Calculated properties

crystal, symmetry, method, remark, result
ZrSe3, Cmcm, r2SCAN+rVV10, -, layer electron affinity 4.79 eV; layer thickness between outermost nuclei 6.21 Å; layer spacing in the crystal 9.57 Å; shortest contact between layers 3.85 Å
Bi3O2Se3, I4/mmm, r2SCAN+rVV10, -, layer electron affinity 4.30 eV; layer thickness between outermost nuclei 19.62 Å; layer strain when freed -0.3 %; layer spacing in the crystal 22.37 Å; shortest contact between layers 3.47 Å
Cd3SnCl8, R-3m, r2SCAN+rVV10, -, layer electron affinity 3.63 eV; layer thickness between outermost nuclei 2.95 Å; layer strain when freed -0.5 %; layer spacing in the crystal 5.79 Å; shortest contact between layers 3.59 Å
C2H5Li2NO6S, Pna21, r2SCAN+rVV10, -, layer electron affinity 0.26 eV; layer thickness between outermost nuclei 8.60 Å; layer spacing in the crystal 8.12 Å; shortest contact between layers 1.83 Å
BaSbSe2F, P-1, r2SCAN+rVV10, -, layer electron affinity 4.03 eV; layer thickness between outermost nuclei 10.59 Å; layer spacing in the crystal 13.72 Å; shortest contact between layers 3.67 Å
TaVSe3, C2/m, r2SCAN+rVV10, -, layer electron affinity 4.94 eV; layer thickness between outermost nuclei 4.56 Å; layer strain when freed 0.0 %; layer spacing in the crystal 6.64 Å; shortest contact between layers 3.60 Å
AsTe, C2, r2SCAN+rVV10, -, layer electron affinity 3.85 eV; layer thickness between outermost nuclei 2.80 Å; layer spacing in the crystal 5.79 Å; shortest contact between layers 3.95 Å
C5H6O7U, P21, r2SCAN+rVV10, -, layer electron affinity 4.72 eV; layer thickness between outermost nuclei 5.23 Å; layer spacing in the crystal 4.88 Å; shortest contact between layers 2.26 Å
MgAl2Te4, R-3m, r2SCAN+rVV10, -, layer electron affinity 3.35 eV; layer thickness between outermost nuclei 10.49 Å; layer strain when freed 0.0 %; layer spacing in the crystal 14.06 Å; shortest contact between layers 4.32 Å
Bi2Te3, C2/m, r2SCAN+rVV10, -, layer electron affinity 4.10 eV; layer thickness between outermost nuclei 6.63 Å; layer spacing in the crystal 7.64 Å; shortest contact between layers 3.77 Å
MoS2, P-6m2, r2SCAN+rVV10, -, layer electron affinity 4.39 eV; layer thickness between outermost nuclei 3.11 Å; layer strain when freed 0.0 %; layer spacing in the crystal 6.81 Å; shortest contact between layers 3.70 Å
Ca(N3)2·2H2O, P21/c, r2SCAN+rVV10, -, layer electron affinity 0.98 eV; layer thickness between outermost nuclei 4.22 Å; layer spacing in the crystal 5.43 Å; shortest contact between layers 1.82 Å
Pb2ZnO2Br2, C2/m, r2SCAN+rVV10, -, layer electron affinity 2.54 eV; layer thickness between outermost nuclei 3.97 Å; layer spacing in the crystal 6.62 Å; shortest contact between layers 3.65 Å
Nd(NH2SO3)3·2H2O, P-1, r2SCAN+rVV10, 4f levels left out, layer electron affinity 1.23 eV; layer thickness between outermost nuclei 7.60 Å; layer spacing in the crystal 7.88 Å; shortest contact between layers 1.83 Å
GeSbSe, Pnna, r2SCAN+rVV10, -, layer electron affinity 3.66 eV; layer thickness between outermost nuclei 3.38 Å; layer spacing in the crystal 6.18 Å; shortest contact between layers 3.70 Å
C4H4ILiO5, P21/c, r2SCAN+rVV10, -, layer electron affinity 3.78 eV; layer thickness between outermost nuclei 5.10 Å; layer spacing in the crystal 6.97 Å; shortest contact between layers 2.23 Å
NaNpCl6, C2/m, r2SCAN+rVV10, -, layer electron affinity 6.47 eV; layer net moment 2 μB per formula unit; layer thickness between outermost nuclei 3.54 Å; layer spacing in the crystal 5.40 Å; shortest contact between layers 3.65 Å
SrNi2Te3O8Cl2, P21/c, r2SCAN+U+rVV10, -, layer electron affinity 3.23 eV; layer thickness between outermost nuclei 7.30 Å; layer spacing in the crystal 9.11 Å; shortest contact between layers 3.48 Å
AcZnI, P-3m1, r2SCAN+rVV10, -, layer electron affinity 4.14 eV; layer thickness between outermost nuclei 8.52 Å; layer strain when freed 0.0 %; layer spacing in the crystal 11.84 Å; shortest contact between layers 4.23 Å
HgC4N2H4Br2, C2/m, r2SCAN+rVV10, -, layer electron affinity 4.00 eV; layer thickness between outermost nuclei 4.12 Å; layer spacing in the crystal 6.11 Å; shortest contact between layers 2.74 Å
WSe2, P-6m2, r2SCAN+rVV10, -, layer electron affinity 3.66 eV; layer thickness between outermost nuclei 3.33 Å; layer strain when freed 0.0 %; layer spacing in the crystal 6.63 Å; shortest contact between layers 3.77 Å
ScInTe3, Cmc21, r2SCAN+rVV10, -, layer electron affinity 4.61 eV; layer thickness between outermost nuclei 8.34 Å; layer spacing in the crystal 10.91 Å; shortest contact between layers 4.15 Å
GdAt2Br, C2/m, r2SCAN+rVV10, -, layer electron affinity 4.02 eV; layer thickness between outermost nuclei 3.74 Å; layer spacing in the crystal 7.09 Å; shortest contact between layers 4.21 Å
CaBrCl, P21/m, r2SCAN+rVV10, -, layer electron affinity 2.32 eV; layer thickness between outermost nuclei 3.18 Å; layer spacing in the crystal 6.03 Å; shortest contact between layers 3.83 Å